rev-vdW-DF2 predicts that solid C6H12BNO3 (SMILES C1C[N+]23CCO[B-]2(O1)OCC3) (molecular crystal, space group Pca21, 4 formula units per primitive cell) (remark: this method missed its lab check on differences between like compounds; probably too high, as the crystal has no thermal expansion or disorder) has an entropy of sublimation at 298 K and 1 bar of 197 J/(mol K).
rev-vdW-DF2 predicts that solid Mn(C14H23)2 (C14H23 has SMILES CC(C)c1cc(C(C)C)c(C(C)C)[cH-]1) (molecular solid, P-1, 1 f.u. per primitive cell) (remark: this method missed its lab check on differences between like compounds; probably too high, as the crystal has no thermal expansion or disorder) has an entropy of sublimation at 298 K and 1 bar of 253 J/(mol K).
rev-vdW-DF2 gives solid Sn(S2CNEt2)4 (molecular crystal, sp. gr. C2/c, Z(primitive) = 2) (remark: this method missed its lab check on differences between like compounds; probably too high, as the crystal has no thermal expansion or disorder) an entropy of sublimation at 298 K and 1 bar of 333 J/(mol K).
rev-vdW-DF2 predicts that solid Cr(C7H5F3)(CO)3 (C7H5F3 has SMILES FC(F)(F)c1ccccc1) (molecular crystal, sp. gr. P21/c, Z(primitive) = 4) (remark: this method missed its lab check on differences between like compounds; probably too high, as the crystal has no thermal expansion or disorder; a free molecule wasn't fully relaxed; a very soft mode may overstate the entropy and pressure) has an entropy of sublimation at 298 K and 1 bar of 225 J/(mol K).
rev-vdW-DF2 gives the sublimation 1/2 Mg2(C8H11N2)2(tBu)2(s) → MgC12H20N2(g) (C8H11N2 has SMILES CC(C)N=Cc1ccc[n-]1) (molecular solid, P-1, 1 f.u. per primitive cell) (remark: this method missed its lab check on differences between like compounds; probably too high, as the crystal has no thermal expansion or disorder) an entropy of sublimation at 298 K and 1 bar of 251 J/(mol K).
rev-vdW-DF2 predicts that solid C4H10BCl3O (SMILES CC[O+](CC)[B-](Cl)(Cl)Cl) (molecular crystal, space group Pbcn, 8 formula units per primitive cell) (remark: this method missed its lab check on differences between like compounds; probably too high, as the crystal has no thermal expansion or disorder) has an entropy of sublimation at 298 K and 1 bar of 196 J/(mol K).